Calculated properties

Ge substituting for Al in ZnAl2O4 spinel [Fd-3m] (1 in 8) was studied in rev-vdW-DF2 (remark: doubtful: it includes the strain energy of another functional's geometry), where its energy of substitution equals 6.0 eV. Within SevenNet-0 (machine-learned potential), Zr incorporated on the Ti sublattice (ZrTi) (next to 1 C and 5 N) in Hf3Ti3C2N4 [No. 8] (1 out of 9) is found to have an energy of substitution of 0.3 eV. Ta incorporated on the Mo sublattice (TaMo) in intermetallic WMo2 [No. 139] (1 out of 18) was studied in PET-MAD-S 1.6 (machine-learned potential), where its energy of substitution equals -0.3 eV. Within MACE-MPA-0 (machine-learned potential), Mn substituting for Cr in CrTiN2 [P4/mmm] (1 in 8) is found to have an energy of substitution of 0.3 eV. Within optB88-vdW, B substituting for Si (site 1 of 3) in Ge7Si3 [Cm] (1 in 9) (remark: doubtful: it includes the strain energy of another functional's geometry) is found to have an energy of substitution of 0.8 eV. Within PBEsol, In substituting for Ga in ThGa2 [I41/amd] (under +1.6% of biaxial strain in the (001) plane, 1 in 20) is found to have an energy of substitution of 0.8 eV. Ga substituting for Al in In2AlAs3 [I-4m2] (1 in 5) was studied in LDA (remark: doubtful: it includes the strain energy of another functional's geometry), where its energy of substitution equals 0.4 eV. Bi incorporated on the Sb sublattice (BiSb) in Na3Sb (trisodium antimonide) [No. 63] ((11-20)-oriented, in-plane biaxial strain of -1.2%, 1 of 8 sites doped) was studied in r²SCAN (remark: doubtful: it includes the strain energy of another functional's geometry), where its energy of substitution equals 0.3 eV.